DFT results

compound; symmetry; theory; cell volume per atom [Å3/atom]
AgO6V2; #2; r2SCAN+U; 11.6
orthorhombic perovskite O3ScY; -; r²SCAN; 12.2